When the (010) surface of TaVO5 (P21/m) (5.6 Å film) is calculated with HSE06, the calculated direct gap E<sub>g</sub>,dir is 3.670 eV.
When ordered CoGe<sub>0.5</sub>Si<sub>0.5</sub>(001) (P2<sub>1</sub>) (film thickness 13.5 Å) is calculated with PBEsol, the surface energy σ is 2.22 J m-2.
When ordered TaAs<sub>0.5</sub>P<sub>0.5</sub>(11-20) (P-6m2) (film thickness 10.0 Å) is calculated with r²SCAN, the surface energy σ is 2.39 J m-2.
When a nanosheet of InTe (P6<sub>3</sub>/mmc) (2-layer-thick film) is calculated with PBE+D3(BJ), the ⟨d<sub>NN</sub>⟩ is 2.816 Å, the out-of-plane distance between the outermost atoms is 14.37 Å and the average interlayer distance d is 8.783 Å.
We ran r2SCAN+rVV10 on a nanosheet of Mo<sub>3</sub>S<sub>4</sub>SeTe (Cm) (3-layer-thick film) and found that its calculated direct gap E<sub>g</sub>,dir is 0.730 eV.
We ran PBEsol on fcc Pt(111) (film thickness 6.8 Å) and found that its ⟨d<sub>NN</sub>⟩ is 2.769 Å, its slab thickness between the outermost nuclei is 4.549 Å and its shortest interatomic contact is 2.769 Å.
We ran PBEsol on a Ru substitutional on Fe in ilmenite FeTiO<sub>3</sub> (substituted fraction x = 1/8) and found that its a-axis lattice constant is 5.020 Å, its unit cell dimension c is 13.90 Å, its average distance from the impurity site to the 6 nearest atoms is 2.057 Å and its relative change in mean atomic volume is 0.331 %.
When fcc Ac is calculated with r2SCAN+rVV10, the DOS near E<sub>F</sub> (about ±0.4 eV) is 1.576 states/eV per atom.
When ordered Hf<sub>0.4</sub>Zr<sub>0.2</sub>Ti<sub>0.4</sub>N(110) (I4/mmm) (film thickness 4.4 Å) is calculated with PW91, the DOS near E<sub>F</sub> (about ±0.2 eV) is 0.485 states/eV per atom.
We ran PBEsol on a neutral Mn vacancy in Na2MnCoAs2 (P-4m2) (24-atom cell, from the pure elements) (remark: doubtful) and found that its formation energy E<sub>f</sub> is 0.39 eV.
When CdPbSSe(11-20) (R3m) (film thickness 6.3 Å) is calculated with PBEsol, the ionization potential (IP) is 5.41 eV.
When NbGaSi<sub>2</sub>(001) (P2<sub>1</sub>) (film thickness 10.0 Å) is calculated with PBE, the work function is 4.46 eV.
When Al<sub>2</sub>InBP<sub>4</sub>(11-20) (P3m1) (film thickness 5.6 Å) is calculated with PET-MAD-S 1.6+D3(BJ) (machine-learned potential), the surface energy σ is 0.77 J m-2.
We ran LDA on ordered Hf<sub>0.5</sub>Ti<sub>0.5</sub>O<sub>2</sub>(100) (P-42<sub>1</sub>m) (film thickness 7.0 Å) and found that its ionization potential (IP) is 7.87 eV.
When ordered In<sub>0.875</sub>Ga<sub>0.125</sub>Se (Pm) is calculated with LDA (remark: doubtful: it includes the strain energy of another functional's geometry), the formation enthalpy is -0.47 eV/atom.
We ran r²SCAN on a nanosheet of ordered Hf<sub>0.5</sub>Ti<sub>0.5</sub>SiTe<sub>4</sub> and found that its electron affinity (EA) is 4.07 eV.
When TiMg<sub>2</sub>GeO<sub>6</sub> (R3) is calculated with PBE0 (remark: doubtful: it includes the strain energy of another functional's geometry), the formation energy referenced to the R-3 phases of MgTiO<sub>3</sub> and MgGeO<sub>3</sub> is 24.96 meV per atom.
We ran PBE on neutral Ta on the Nb site (site 1 of 2) in Al<sub>9</sub>Nb<sub>2</sub>TaTi<sub>4</sub> (Pmmm) (32-site supercell) and found that its DOS near E<sub>F</sub> (about ±0.4 eV) is 0.602 states/eV per atom.
We ran rev-vdW-DF2 on As substituting for S (site 2 of 3) in WMoS3Te (P3m1) (1 in 12) and found that its a-axis lattice constant is 3.277 Å, its unit cell dimension c is 12.58 Å, its average distance from the impurity site to the 3 nearest atoms is 2.560 Å and its relative change in mean atomic volume is -0.174 %.
We ran PBE on a neutral Al vacancy defect (site 2 of 3) in Al<sub>6</sub>GaBP<sub>8</sub> (P-42m) (32-atom host supercell, chemical potentials taken from the elemental phases) and found that its formation energy E<sub>f</sub> is 4.62 eV.
We ran PBEsol on a neutral Ti vacancy defect in TiTaB<sub>4</sub> (P6/mmm) (24-site supercell) and found that its DOS near E<sub>F</sub> (about ±0.4 eV) is 0.158 states/eV per atom.
When a neutral Y vacancy defect in rocksalt YSb (Fm-3m) (32-site supercell) is calculated with vdW-DF2, the DOS near E<sub>F</sub> (about ±0.4 eV) is 0.282 states/eV per atom.
We ran LDA on Al<sub>2</sub>GaN<sub>2</sub>As(100) (I-4m2) (film thickness 10.1 Å) and found that its work function is 3.94 eV.
We ran r2SCAN+rVV10 on GeSb<sub>2</sub>Se<sub>2</sub>Te<sub>2</sub>(10-11) (R-3m) (film thickness 10.6 Å) and found that its electron affinity (EA) is 4.43 eV.
We ran r²SCAN on chalcopyrite InAgSe<sub>2</sub>(110) (I-42d) (film thickness 10.9 Å) and found that its surface energy σ is 0.35 J m-2.
When the (110) surface of BaFe2S3 (Cmcm) (6.8 Å film) is calculated with r²SCAN, the work function is 3.56 eV.
When an Au substitutional on Pt in stumpflite (PtSb) (substituted fraction x = 1/16) is calculated with PET-OMAD-S (machine-learned potential), the substitutional energy is 0.82 eV.
We ran PBEsol on a neutral Ru vacancy defect in Ru<sub>3</sub>Re (P6<sub>3</sub>/mmc) (24-atom host supercell, Re-rich regime) and found that its formation energy E<sub>f</sub> is 3.21 eV.
When AlB2-type VB<sub>2</sub>(11-20) (film thickness 7.5 Å) is calculated with PBE, the ⟨d<sub>NN</sub>⟩ is 1.896 Å, the slab thickness between the outermost nuclei is 6.030 Å and the shortest interatomic contact is 1.683 Å.
We ran PBE on TaNO(001) (C2/m) (film thickness 12.8 Å) and found that its ionization potential (IP) is 6.09 eV.
We ran PBEsol on the (101) surface of LaMn2Si2 (I4/mmm) (11.1 Å film) and found that its net magnetization is 0.86 Bohr magnetons per atom.
We ran PBEsol on InGaBAlP<sub>4</sub> (Pm) and found that its average volume per atom is 18.9 Å3/atom.